First-principles data

r²SCAN predicts that neutral antisite hafnium on the niobium sublattice (Hf_Nb) (site 1 of 2) in Hf₂ZrNb₂S₁₀ (hafnium zirconium niobium sulfide) (P1) (30-atom cell) has an electronic DOS in a window of about ±0.4 eV centered on the Fermi energy of 0.233 states/eV per atom.
LAK predicts that a neutral molybdenum vacancy (V_Mo) in Ti₂NbMoN₄ (titanium niobium molybdenum nitride) (P3̄m1) (32-atom cell) has an electronic DOS in a window of about ±0.4 eV centered on the Fermi energy of 0.601 states/eV per atom.
AM05 gives a substitutional oxygen impurity at the nitrogen site (O_N) (site 1 of 6) in TaW₅N₆ (tantalum tungsten nitride) (P3m1) (16.7% O) an electronic DOS in a window of about ±0.4 eV centered on the Fermi energy of 0.677 states/eV per atom.
r²SCAN predicts that WMo₂C₃ (tungsten molybdenum carbide) (P6̄m2) has an electronic DOS in a window of about ±0.4 eV centered on the Fermi energy of 0.195 states/eV per atom.
WC predicts that a substitutional gold dopant (Au_Ru) in hcp Ru (6.25% Au) has an electronic DOS in a window of about ±0.4 eV centered on the Fermi energy of 0.891 states/eV per atom.
r²SCAN predicts that a substitutional phosphorus impurity at the arsenic site (P_As) in As1 Ga2 In1 Sb2 (P3m1) (1 in 4) has an electronic DOS in a window of about ±0.4 eV centered on the Fermi energy of 0.071 states/eV per atom.
PBE+D3(BJ) predicts that a neutral copper vacancy (V_Cu) in Be₄CuCd intermetallic (F4̄3m) (24-atom cell) (remark: doubtful) has an electronic DOS in a window of about ±0.4 eV centered on the Fermi energy of 0.142 states/eV per atom.
LDA predicts that MnPdSi (P-62m) has an electronic DOS in a window of about ±0.4 eV centered on the Fermi energy of 0.545 states/eV per atom, a degree of spin polarisation around EF of -43.06 % and a largest atomic spin magnetic moment of 2.912 Bohr magnetons.
GGA-PBE gives a substitutional zirconium impurity at the titanium site (Zr_Ti) in CsCl-type TiRu (1 in 16) an electronic DOS in a window of about ±0.4 eV centered on the Fermi energy of 0.304 states/eV per atom.
GGA-PBE gives a substitutional antimony impurity at the silicon site (Sb_Si) in Be2 Ge1 Nb1 Si1 Y1 (P3m1) (25% Sb) an electronic DOS in a window of about ±0.4 eV centered on the Fermi energy of 0.286 states/eV per atom.
r²SCAN gives a substitutional niobium impurity at the rhenium site (Nb_Re) in cubic ReO₃ (1 in 8) (remark: doubtful) an electronic DOS in a window of about ±0.4 eV centered on the Fermi energy of 0.244 states/eV per atom.
r²SCAN predicts that In substituting for Si in TaSiC2 (P63mc) (1 in 8) has an electronic DOS in a window of about ±0.4 eV centered on the Fermi energy of 0.287 states/eV per atom.
GGA-PBE predicts that the (010) face of orthorhombic PtSi (Pnma) (7.3 Å film) has an electronic DOS in a window of about ±0.4 eV centered on the Fermi energy of 0.412 states/eV per atom.
GGA-PBEsol predicts that a neutral zirconium vacancy (V_Zr) (site 2 of 2) in Hf₂Zr₂N₃ (hafnium zirconium nitride) (R3m) (28-atom cell) has an electronic DOS in a window of about ±0.4 eV centered on the Fermi energy of 0.451 states/eV per atom.
SCAN gives Cd substituting for Sb in Ti3Sb (Pm-3n) (25% Cd) (remark: doubtful: the average over energy may be far from the value at the Fermi level itself, and can even change the other way) an electronic DOS in a window of about ±0.4 eV centered on the Fermi energy of 1.280 states/eV per atom.
GGA-PBE gives Fe₂Co₄InSb (iron cobalt indium antimonide) (R3̄m) (remark: doubtful) an electronic DOS in a window of about ±0.4 eV centered on the Fermi energy of 0.694 states/eV per atom and a degree of spin polarisation around EF of -47.37 %.